DFT results

α-cristobalite SiO2(101) slab bearing 4.9 single silanols (≡Si-OH) per square nanometer of surface, band of the Si-O stretch of OH bonded to Hf and Si (one mode per cell) at the reacting site before the step O-Hf(OMe)3* + H2S → O-Hf(OMe)2(SH)* + MeOH (earlier: Hf(OMe)4 monomer binds at O-H and loses OMe as MeOH), 1.6 nm² supercell by PBEsol (remark: not checked against measurements; rough, from few k-points) -> per-cell infrared absorption intensity summed over x and y in the surface plane 170 km/mol